{"compound": "single Mg_Si substitution 4.5 Å below the Si-terminated (101̄1) surface of hexagonal MoSi₂", "method": "r2SCAN+rVV10 on rescaled rev-vdW-DF2 geometries", "remark": "the same calculation in rev-vdW-DF2 missed its lab check on pure metals", "substitutional energy of Mg at the Si site (μ_Mg and μ_Si from the pure solids) [eV]": 1.36}